Pb3Te2Se (P-3m1), temperature: 900, bands: hse06, carriers: electrons, doping: 19; phonons at Γ and the response to a field (r2SCAN+rVV10); static permittivity, as AMSET was given it 248.9; polar phonon's effective energy 16 meV
Sr2GeI2 (P21/m), temperature: 600, bands: hse06, carriers: holes, doping: 19; phonons at Γ and the response to a field (r2SCAN+rVV10); static permittivity, as AMSET was given it 10.3; polar phonon's effective energy 17 meV